formula  symmetry  case  functional  remark  result
MoSi2  I4/mmm  Cu migration by the vacancy mechanism, on Si's site, paired with a vacancy of Si, rich limits set by the pure elements or spontaneous vacancies, ignoring other compounds  r2SCAN  this method missed its lab check; may not be converged with the cell's size; a lower, disordered structure isn't counted; diffusion in real samples may be far faster  activation energy of diffusion with equilibrium vacancies, Mo-rich 2.75 eV; activation energy of diffusion with equilibrium vacancies, Si-rich 3.45 eV
tantalum carbide  Fm-3m, #225  Si diffusing by the vacancy mechanism, substitutional on the Ta site, paired with a Ta vacancy, chemical potentials limited by the elemental phases or spontaneous vacancy formation, competing compounds neglected  r2SCAN  this method missed its lab check; a saddle isn't fully relaxed; diffusion in real samples may be far faster  activation energy of diffusion with equilibrium vacancies, Ta-rich 6.77 eV; activation energy of diffusion with equilibrium vacancies, C-rich 6.14 eV
titanium carbide  Fm-3m, #225  Co diffusing by the vacancy mechanism, substitutional on the C site, paired with a C vacancy, chemical potentials limited by the elemental phases or spontaneous vacancy formation, competing compounds neglected  PBEsol on r2SCAN geometries  the same calculation in r2SCAN missed its lab check; a lower path may be missing; diffusion in real samples may be far faster  activation energy of diffusion with equilibrium vacancies, Ti-rich 2.06 eV; activation energy of diffusion with equilibrium vacancies, C-rich 2.73 eV
RuAl  Pm-3m  Pd migration by the vacancy mechanism, on Ru's site, paired with a vacancy of Ru, rich limits set by the pure elements or spontaneous vacancies, ignoring other compounds  r2SCAN  this method missed its lab check; diffusion in real samples may be far faster  activation energy of diffusion with equilibrium vacancies, Ru-rich 3.92 eV; activation energy of diffusion with equilibrium vacancies, Al-rich 2.50 eV
titanium  P6_3/mmc, #194  Cu diffusing by the vacancy mechanism, substitutional on the Ti site, paired with V_Ti  RPBE on r2SCAN geometries  the same calculation in r2SCAN missed its lab check on differences between solutes  Q with thermal equilibrium vacancies 2.78 eV; extrinsic diffusion activation energy (fixed vacancy concentration) 0.70 eV
CoSi2  Fm-3m  Mg migration by the vacancy mechanism, on Si's site, paired with a vacancy of Si, rich limits set by the pure elements or spontaneous vacancies, ignoring other compounds  PBEsol on r2SCAN geometries  the same calculation in r2SCAN missed its lab check; an upper bound; diffusion in real samples may be far faster  activation energy of diffusion with equilibrium vacancies, Co-rich 3.17 eV; activation energy of diffusion with equilibrium vacancies, Si-rich 4.04 eV
nickel monoaluminide  Pm-3m, #221  Ge diffusing by the vacancy mechanism, substitutional on the Ni site, paired with a Ni vacancy, chemical potentials limited by the elemental phases or spontaneous vacancy formation, competing compounds neglected  r2SCAN  this method missed its lab check; an upper bound; diffusion in real samples may be far faster  activation energy of diffusion with equilibrium vacancies, Ni-rich 3.64 eV; activation energy of diffusion with equilibrium vacancies, Al-rich 2.58 eV
TiSi2  Fddd  Ag migration by the vacancy mechanism, on Si's site, paired with a vacancy of Si, axes a < b < c, rich limits set by the pure elements or spontaneous vacancies, ignoring other compounds  optB86b-vdW on r2SCAN geometries  the same calculation in r2SCAN missed its lab check; diffusion in real samples may be far faster  activation energy of diffusion with equilibrium vacancies, Ti-rich 2.12 eV; activation energy of diffusion with equilibrium vacancies, Si-rich 2.95 eV
tungsten carbide  P-6m2, #187  Cu diffusing by the vacancy mechanism, substitutional on the W site, paired with a W vacancy, chemical potentials limited by the elemental phases or spontaneous vacancy formation, competing compounds neglected  optB86b-vdW on r2SCAN geometries  the same calculation in r2SCAN missed its lab check; diffusion in real samples may be far faster  activation energy of diffusion with equilibrium vacancies, W-rich 9.23 eV; activation energy of diffusion with equilibrium vacancies, C-rich 8.74 eV
Ti2AlC  P6_3/mmc, #194  Co diffusing by the vacancy mechanism, substitutional on the Al site, paired with V_Al  r2SCAN  this method missed its lab check; a lower path may be missing; diffusion in real samples may be far faster  equilibrium-vacancy diffusion activation energy with μ_Al set to bulk Al 3.77 eV
IrO2  P42/mnm  Al migration by the vacancy mechanism, on Ir's site, paired with a vacancy of Ir, rich limits set by the pure elements or spontaneous vacancies, ignoring other compounds  RPBE on r2SCAN geometries  the same calculation in r2SCAN missed its lab check; diffusion in real samples may be far faster  activation energy of diffusion with equilibrium vacancies, Ir-rich 6.32 eV; activation energy of diffusion with equilibrium vacancies, O-rich 4.49 eV
ditantalum nitride  P-31m, #162  Sn diffusing by the vacancy mechanism, substitutional on the Ta site, paired with a Ta vacancy, chemical potentials limited by the elemental phases or spontaneous vacancy formation, competing compounds neglected  PBEsol on r2SCAN geometries  the same calculation in r2SCAN missed its lab check; diffusion in real samples may be far faster  activation energy of diffusion with equilibrium vacancies, Ta-rich 6.16 eV; activation energy of diffusion with equilibrium vacancies, N-rich 4.57 eV
Ta2C  P-3m1  Cu migration by the vacancy mechanism, on Ta's site, paired with a vacancy of Ta, rich limits set by the pure elements or spontaneous vacancies, ignoring other compounds  RPBE on r2SCAN geometries  the same calculation in r2SCAN missed its lab check; diffusion in real samples may be far faster  activation energy of diffusion with equilibrium vacancies, Ta-rich 7.37 eV; activation energy of diffusion with equilibrium vacancies, C-rich 6.38 eV
scandium trialuminide  Pm-3m, #221  Fe diffusing by the vacancy mechanism, substitutional on the Al site, paired with an Al vacancy, chemical potentials limited by the elemental phases or spontaneous vacancy formation, competing compounds neglected  r2SCAN  this method missed its lab check; diffusion in real samples may be far faster  activation energy of diffusion with equilibrium vacancies, Al-rich 3.02 eV; activation energy of diffusion with equilibrium vacancies, Sc-rich 2.37 eV
copper dialuminide  I4/mcm, #140  Ni diffusing by the vacancy mechanism, substitutional on the Al site, paired with an Al vacancy, chemical potentials limited by the elemental phases or spontaneous vacancy formation, competing compounds neglected  RPBE on r2SCAN geometries  the same calculation in r2SCAN missed its lab check; diffusion in real samples may be far faster  activation energy of diffusion with equilibrium vacancies, Cu-rich 1.64 eV; activation energy of diffusion with equilibrium vacancies, Al-rich 1.87 eV
tungsten disilicide  I4/mmm, #139  Au diffusing by the vacancy mechanism, substitutional on the Si site, paired with a Si vacancy, chemical potentials limited by the elemental phases or spontaneous vacancy formation, competing compounds neglected  r2SCAN  this method missed its lab check; may not be converged with the cell's size; diffusion in real samples may be far faster  activation energy of diffusion with equilibrium vacancies, W-rich 2.52 eV; activation energy of diffusion with equilibrium vacancies, Si-rich 2.99 eV
NiSi  Pnma  W migration by the vacancy mechanism, on Ni's site, paired with a vacancy of Ni, axes b < a < c, rich limits set by the pure elements or spontaneous vacancies, ignoring other compounds  RPBE on r2SCAN geometries  the same calculation in r2SCAN missed its lab check; diffusion in real samples may be far faster  activation energy of diffusion with equilibrium vacancies, Ni-rich 3.91 eV; activation energy of diffusion with equilibrium vacancies, Si-rich 2.98 eV
zirconium  P6_3/mmc, #194  Ni diffusing by the vacancy mechanism, substitutional on the Zr site, paired with V_Zr  PBEsol on r2SCAN geometries  the same calculation in r2SCAN missed its lab check on differences between solutes  Q with thermal equilibrium vacancies 2.81 eV; extrinsic diffusion activation energy (fixed vacancy concentration) 0.63 eV
hafnium nitride  Fm-3m, #225  Ti diffusing by the vacancy mechanism, substitutional on the Hf site, paired with a Hf vacancy, chemical potentials limited by the elemental phases or spontaneous vacancy formation, competing compounds neglected  r2SCAN  this method missed its lab check; diffusion in real samples may be far faster  activation energy of diffusion with equilibrium vacancies, Hf-rich 5.00 eV; activation energy of diffusion with equilibrium vacancies, N-rich 4.12 eV
TaN  P-6m2  Cu migration by the vacancy mechanism, on N's site, paired with a vacancy of N, rich limits set by the pure elements or spontaneous vacancies, ignoring other compounds  r2SCAN  this method missed its lab check; may not be converged with the cell's size; diffusion in real samples may be far faster  activation energy of diffusion with equilibrium vacancies, Ta-rich 5.05 eV; activation energy of diffusion with equilibrium vacancies, N-rich 7.70 eV
tantalum disilicide  P6_222, #180  Mo diffusing by the vacancy mechanism, substitutional on the Ta site, paired with a Ta vacancy, chemical potentials limited by the elemental phases or spontaneous vacancy formation, competing compounds neglected  optB86b-vdW on r2SCAN geometries  the same calculation in r2SCAN missed its lab check; an upper bound; a lower path may be missing; diffusion in real samples may be far faster  activation energy of diffusion with equilibrium vacancies, Ta-rich 8.46 eV; activation energy of diffusion with equilibrium vacancies, Si-rich 7.10 eV
diniobium nitride  P-31m, #162  Ag diffusing by the vacancy mechanism, substitutional on the Nb site, paired with a Nb vacancy, chemical potentials limited by the elemental phases or spontaneous vacancy formation, competing compounds neglected  RPBE on r2SCAN geometries  the same calculation in r2SCAN missed its lab check; diffusion in real samples may be far faster  activation energy of diffusion with equilibrium vacancies, Nb-rich 5.53 eV; activation energy of diffusion with equilibrium vacancies, N-rich 4.31 eV
dititanium nitride  P4_2/mnm, #136  W diffusing by the vacancy mechanism, substitutional on the Ti site, paired with a Ti vacancy, chemical potentials limited by the elemental phases or spontaneous vacancy formation, competing compounds neglected  r2SCAN  this method missed its lab check; diffusion in real samples may be far faster  activation energy of diffusion with equilibrium vacancies, Ti-rich 7.24 eV; activation energy of diffusion with equilibrium vacancies, N-rich 5.04 eV